First-principles data

| Crystal | Symmetry | Case | Method | Computed band-gap energy [eV] |
|---|---|---|---|---|
| monoclinic Ir1 La1 O4(001) slab | P2₁/c, No. 14 | 7.4 Å thick layer | BEEF-vdW | 0.00 |
| rhombohedral Ba1 Bi1 Br1 Ca1 | R-3m, No. 166 | - | HSE | 2.45 |
| trigonal Ba1 Be1 H1 P1(11-20) slab | P3m1, No. 156 | 9.9 Å thick layer | HISS | 2.30 |
| ZrCo2P2 | P-3m1 | (11-20) surface, 7.3 Å film | PBEsol+DMFT | 0.00 |
| hexagonal Au1 Cu2 Mg3 Y3(10-10) slab | P-62m, No. 189 | 12.8 Å thick layer | HSE | 0.00 |
| monoclinic Pd8 Zn3 | C2/m, No. 12 | - | r²SCAN | 0.00 |
| rhombohedral In3 Se2(10-11) slab | R-3m, No. 166 | 10.5 Å thick layer | HSE12 | 0.00 |
| orthorhombic barium zincate (BaZnO₂) | Pna2₁, No. 33 | (010) surface, 3.7 Å thick layer | HSE | 3.38 |
| Cu2HgSiS4 | I-42m | - | r²SCANh | 1.42 |
| Ir1 Sc1 Y1 Zn1 | - | slab cut parallel to the (110) plane, thickness ~10 Å, Lu replacing the outermost Sc atoms | GGA-PBEsol | 0.00 |
| SmCuSi | P63/mmc | - | HSE | 0.00 |
| C3 Nb2 Ta2 | - | slab cut parallel to the (11-20) plane, ~8 Å thick, indexed on the ordered crystal's axes, outermost Ta replaced by W | HSE | 0.00 |
| Tb2O2Te | I4/mmm | (101) surface, 7.4 Å film | GGA-PBEsol | 0.00 |
| ScZr2Co | - | (100) film, about 9 Å thick (on the ordered crystal's own axes), with Fe for the outermost Co | GGA-PBEsol | 0.00 |
| CoPt5 | P-62m | (10-10) surface, 8.2 Å film | HSE | 0.00 |
| Nb3W4 | R-3m | (10-11) surface, 7.7 Å film | r²SCAN | 0.00 |